DFT results

crystal & symmetry & theory & energy of formation [eV per atom] \\
\hline
SrMg12 & I4/mmm & r2SCAN & -0.03 \\